Calculated properties

amorphous-phase InGaZnO4, O atom (bonded to 1 In, 1 Ga and 1 Zn at 1.84 to 2.13 Å) (the higher in coupling of 2 such), defect-free quenched configuration #5
functional: r2SCAN with semicore states
remark: such values missed their lab check; a learned potential made the glass
quadrupole coupling C_Q of ¹⁷O: 3.94 MHz